(100)-oriented In<sub>3</sub>Ni surface (space group #136), 16.9 Å thick
functional: GGA-PBEsol
density of states within about 0.2 eV of the Fermi energy: 0.492 states/eV per atom

V3B2 (space group P4/mbm), (101) surface, 9.2 Å film
functional: HSE06 hybrid DFT
density of states within about 0.2 eV of the Fermi energy: 0.374 states/eV per atom

(010)-oriented ZrSb surface (space group #63), 15.6 Å thick
functional: r2SCAN meta-GGA
density of states within about 0.2 eV of the Fermi energy: 0.658 states/eV per atom

NiLu (space group #62)
functional: DFT-LDA
density of states within about 0.2 eV of the Fermi energy: 0.641 states/eV per atom

(10-10)-oriented ReB2-type WB<sub>2</sub> surface, 10.1 Å thick
functional: GGA-PBEsol
density of states within about 0.2 eV of the Fermi energy: 0.224 states/eV per atom

(010)-oriented Ni<sub>3</sub>Sb<sub>2</sub>As<sub>2</sub> surface (space group #14), 12.7 Å thick
functional: GGA-PBEsol
density of states within about 0.2 eV of the Fermi energy: 0.612 states/eV per atom

MgSc5Se6 (space group C2/m), (010) surface, 11.5 Å film
functional: r2SCAN+D3(BJ)-ATM
density of states within about 0.2 eV of the Fermi energy: 0.565 states/eV per atom

(001)-oriented AlZr<sub>4</sub> surface (space group #87), 4.2 Å thick
functional: r2SCAN meta-GGA
density of states within about 0.2 eV of the Fermi energy: 1.300 states/eV per atom

Hf2Au2In (space group P42/mnm), (100) surface, 11.2 Å film
functional: GGA-PBEsol
density of states within about 0.2 eV of the Fermi energy: 0.797 states/eV per atom

(110)-oriented Pt<sub>3</sub>Rh<sub>5</sub> surface (space group #123), 5.7 Å thick
functional: GGA-PBEsol
remark: doubtful
density of states within about 0.2 eV of the Fermi energy: 1.599 states/eV per atom

Ga<sub>2</sub>PtLa, slab cut parallel to the (001) plane, ~9 Å thick, indexed on the ordered crystal's axes, outermost Ga replaced by Al
functional: GGA-PBEsol
density of states within about 0.2 eV of the Fermi energy: 0.965 states/eV per atom

PtAg3 (space group R-3m), (11-20) surface, 7.0 Å film
functional: GGA-PBEsol
remark: doubtful
density of states within about 0.2 eV of the Fermi energy: 0.438 states/eV per atom

ZnMg<sub>2</sub>Ba<sub>3</sub> (space group #123)
functional: HSE06 hybrid DFT
density of states within about 0.2 eV of the Fermi energy: 0.711 states/eV per atom

SrRu2SiP (space group I4mm)
functional: HSEsol
density of states within about 0.2 eV of the Fermi energy: 0.358 states/eV per atom

(110)-oriented CuIrMg<sub>4</sub> surface (space group #123), 9.1 Å thick
functional: GGA-PBEsol
density of states within about 0.2 eV of the Fermi energy: 0.508 states/eV per atom

AgPdCaSi<sub>2</sub>, slab cut parallel to the (100) plane, ~10 Å thick, outermost Ag replaced by Cd
functional: HSE06 hybrid DFT
density of states within about 0.2 eV of the Fermi energy: 0.354 states/eV per atom

(111)-oriented IrMn<sub>3</sub> surface (space group #221), 6.2 Å thick
functional: GGA-PBEsol
remark: doubtful
density of states within about 0.2 eV of the Fermi energy: 1.028 states/eV per atom
spin polarization ratio near the Fermi energy: 1.67 %

Y2TeS (space group P63/mmc), (11-20) surface, 4.0 Å film
functional: vdW-DF2
density of states within about 0.2 eV of the Fermi energy: 0.814 states/eV per atom

AuIrSr<sub>4</sub> (space group #123)
functional: GGA-PBEsol
density of states within about 0.2 eV of the Fermi energy: 0.211 states/eV per atom
shear modulus (VRH average): 13.95 GPa
E<sub>Hill</sub>: 37.03 GPa
second-order elastic constant C<sub>11</sub>: 55.30 GPa
second-order elastic constant C<sub>12</sub>: 39.32 GPa
second-order elastic constant C<sub>13</sub>: 13.97 GPa

(100)-oriented BiSr<sub>3</sub>S<sub>4</sub> surface (space group #139), 6.0 Å thick
functional: GGA-PBEsol
density of states within about 0.2 eV of the Fermi energy: 0.385 states/eV per atom

(11-20)-oriented AlTi<sub>4</sub>C<sub>2</sub>S surface (space group #187), 4.7 Å thick
functional: HISS
density of states within about 0.2 eV of the Fermi energy: 0.447 states/eV per atom

Mo<sub>5</sub>V<sub>4</sub> (space group #139)
functional: r2SCAN+SOC
density of states within about 0.2 eV of the Fermi energy: 0.653 states/eV per atom

(10-10)-oriented AlZrMg surface (space group #189), 13.6 Å thick
functional: WC
density of states within about 0.2 eV of the Fermi energy: 0.810 states/eV per atom

(010)-oriented Rh<sub>2</sub>CaB<sub>2</sub> surface (space group #70), 9.2 Å thick
functional: GGA-PBEsol
density of states within about 0.2 eV of the Fermi energy: 0.390 states/eV per atom